First-principles data

Within r2SCAN, α-MnMoO4-type CrO4V is found to have a smallest first-neighbour distance of chromium of 1.905 angstrom and a distance from chromium to the furthest atom in its first coordination sphere of 2.059 angstrom.